r2SCAN+rVV10 gives the reaction P=O + HCl → P(Cl)-OH of one molecule with one P=O bond in B- and P-doped silica glass with B:P:Si = 3:2:14 (simulated as Si₂₈B₆P₄O₇₅) (at one 1.45 Å bond picked for a low transition state, with the attacked P bonded to 4 O, and the double bond's O to 1 P, in the product) (remark: the glass is a bond-switching model) a distance from the attacked P to the double bond's O of 1.58 Å, a distance from the attacked P to the molecule's Cl of 2.21 Å, a distance from the molecule's Cl to the transferred H of 3.57 Å and a distance from the double bond's O to the transferred H of 0.98 Å.